{"formula": "HfMoS4", "sg": "P-6m2", "xc": "PET-OMAD-S (machine-learned potential)", "remark": "doubtful: it includes the strain energy of another functional's geometry", "E_form [eV per atom]": -1.13}
{"formula": "rutile WO2", "sg": "P42/mnm", "xc": "r²SCAN+rVV10", "remark": "doubtful: it includes the strain energy of another functional's geometry", "E_form [eV per atom]": -2.06, "experiment": "WO2 (P21/c): formation enthalpy -570 kJ/mol (298 K)"}
{"formula": "Ni7Al2Sn2", "sg": "P-6m2", "xc": "vdW-DF", "remark": "doubtful: it includes the strain energy of another functional's geometry", "E_form [eV per atom]": -0.18}
{"formula": "Cr3TlZn9", "sg": "Fmm2", "xc": "DFT (PBE)", "E_form [eV per atom]": 0.13}
{"formula": "Hf3O8Si", "sg": "Cmmm", "xc": "revPBE", "remark": "doubtful: it includes the strain energy of another functional's geometry", "E_form [eV per atom]": -3.14}
{"formula": "Ge3S4Se2", "sg": "P-3m1", "xc": "PBE+D3(BJ)", "E_form [eV per atom]": -0.26}
{"formula": "germanium monosulfide", "sg": "Cmcm", "xc": "r2SCAN meta-GGA", "remark": "doubtful: it includes the strain energy of another functional's geometry", "E_form [eV per atom]": -0.20, "experiment": "GeS (orthorhombic, Pnma): formation enthalpy -69 kJ/mol"}
{"formula": "C3HfTi2", "sg": "C2/m", "xc": "PET-MAD-S 1.6 (machine-learned potential)", "E_form [eV per atom]": -1.05}